A neutral gold-site vacancy (next to 6 Au, 2 Ga and 6 Mg) in Mg5Au6Ga [C2/m] (vs. pure elements, 24 atoms/cell) was studied in MACE-MPA-0 (machine-learned potential), where its energy of formation equals 0.81 eV.

Within DFT (r2SCAN), a neutral gold-on-tantalum antisite in TaAu2Cu [P4/mmm] (vs. pure elements, 32 atoms/cell) is found to have an energy of formation of 0.82 eV.